initially clean Al(111) surface with H at a coverage of 29.0 × 10¹⁴ cm⁻², recoil ejection of Al from the surface, kick along the outward normal to the Al atom, which has 6 Al-H and 1 Al-Al bonds to the surface and lies 1.93 Å below the highest atom, 0.83 nm² cell at 0 K / r2SCAN molecular dynamics (remark: not checked against measurements) / estimated residual outward kinetic energy of AlH₃ after escape, for a recoil energy of 6.317 eV 0.15 eV / estimated residual outward kinetic energy of AlH₃ after escape, for a recoil energy of 6.504 eV 0.57 eV / estimated residual outward kinetic energy of AlH₃ after escape, for a recoil energy of 10.84 eV 5.57 eV
amorphous indium-gallium oxide (1:2 In:Ga), O atom (bonded to 2 In and 1 Ga at 1.81 to 2.22 Å), quenched, defect-free, sample ID 6 / r2SCAN with semicore states (remark: such values missed their lab check; a learned potential made the glass) / oxygen-17 quadrupolar coupling C_Q 5.56 MHz
HF₂⁻ attack on the Ge-Ge bond of Ge(OH)-Ge in water, at a corner site of a ten-atom Ge cluster capped with H that models a Ge(111) surface, microsolvated by 3 extra waters, 1 mol/L etchant, associative route / r2SCAN-D4/SMD//B3LYP-D4 (remark: this method missed its lab check) / relative Gibbs energy of the pre-reactive complex (25 °C, separated reactants as zero) 18.7 kJ/mol / Gibbs free energy difference ΔG at 25 °C of transition state 1 (Ge-F formation accompanied by H transfer) with respect to the sum of the isolated reactants 88.5 kJ/mol / relative Gibbs energy of intermediate 1 (adduct, 25 °C, separated reactants = 0) 85.4 kJ/mol / ΔG(IM2) relative to isolated reactants (bond cleaved, new group on central atom, T = 25 °C) 102.3 kJ/mol / free energy of the third intermediate, with the bond cleaved and a new group attached to the centre, with respect to the isolated reactants at 25 °C 121.7 kJ/mol / product-complex free energy at 25 °C, referenced to the free reactants 25.2 kJ/mol
In-Ga-Zn oxide (amorphous, 4:1:1 metal atomic ratio), In atom (bonded to 6 O; 3.77 Å from the defect) at interstitial H (charge -1; as a hydroxyl; nearest metals In at 2.6 Å, In at 2.7 Å, In at 2.8 Å, Zn at 3.2 Å and In at 3.2 Å) / r²SCAN (remark: not checked against measurements; a learned potential made the glass; it may ionize in a larger cell; metals trap two of the electrons, and in HSE06 such forms are almost never as stable as charge +1; without the cell's charged background, about 0.2 eV higher per unit of positive charge; with the core hole its sign may differ) / In 1s BE shift (initial state only) vs. mean In BE of the defect-free film -0.41 eV / initial-state indium 1s core-electron binding energy minus that of the same atom without the defect 0.12 eV